## AgMgRbTe₂ (space group I4̄m2)
HISS+SOC results
calculated Eg^dir: 2.431 eV

## Zn₆Hg₂SeS₇ (space group Cm), dopants on nearby sites
MACE-MPA-0 (machine-learned potential) results
pair binding energy (negative = bound): 0.139 eV

## ZnRhTi (space group P3̄m1)
DFT (LDA) results
average DOS within approximately ±0.4 eV of the Fermi level: 0.592 states/eV per atom

## HfAgCuRb₂Te₄ (space group C222)
PET-OMat-S (machine-learned potential) results
polycrystalline shear wave velocity: 1.339 km s⁻¹
elastic-constant Debye temperature TD: 136.2 K

## VTiO₄ (space group I4₁md)
rSCAN results
average DOS within approximately ±0.4 eV of the Fermi level: 0.281 states/eV per atom
spin polarisation near the Fermi level: 99.76 %
maximum local spin moment: 1.050 μ_B

## Ga4SeSTe4 (space group Cm)
DFT-PBEsol results
remark: doubtful
relative permittivity εr (electronic contribution, averaged over directions): 9.992
n_avg (long-wavelength limit, mean over directions): 3.161

## RuVTi₂O₆ (space group R3), neutral Ti antisite on the Ru site (Ti_Ru), 40-atom cell, μi = μi(pure element)
r2SCAN+rVV10 results
remark: doubtful: it includes the strain energy of another functional's geometry
E_f: -5.25 eV

## Hg₄CdS₅ (010) surface (space group Cm), thickness t = 8.3 Å
hybrid DFT (HSE06) results
γ_surf: 0.22 J m⁻²

## Al₂AgMgSr (space group Imm2)
DFT-PBEsol results
average volume per atom: 22.8 Å^3/atom

## Zn₂Mg₂CsAs₃ (space group P4̄m2), neutral native Cs interstitial (Csᵢ), 32-atom cell, μi = μi(pure element)
DFT-PBEsol results
E_f: 4.87 eV

## AlGaBN₃ (space group Cc), neutral vacant B site (Va_B), simulation box of 36 atoms
hybrid DFT (HSE06) results
remark: doubtful: the cell, or its vacuum, may be too small for this result
calculated width of the largest electronic gap close to EF: 1.831 eV
calculated HOMO-LUMO gap: 1.289 eV
total spin magnetic moment of the cell: 1 μ_B
maximum local spin moment: 0.572 μ_B

## Cd₅STe₂Se₂ (space group C2/m)
MACE-MPA-0 (machine-learned potential) results
elastic-constant Debye temperature TD: 201.7 K